Simulation summary

[r2SCAN+rVV10] CsGaS3 (P21/c), at 300 K: cubic anharmonic force as a percentage of the harmonic force at classical thermal displacements = 20, Γ_4ph as a percentage of Γ_total for heat-carrying phonons = 17, off-diagonal contribution to lattice thermal conductivity in percent = 22
[DFT (r2SCAN)] HoMoO4F (P2_1/c, #14), T = 300 K: cubic anharmonic force as a percentage of the harmonic force at classical thermal displacements = 14, Γ_4ph as a percentage of Γ_total for heat-carrying phonons = 15, off-diagonal contribution to lattice thermal conductivity in percent = 14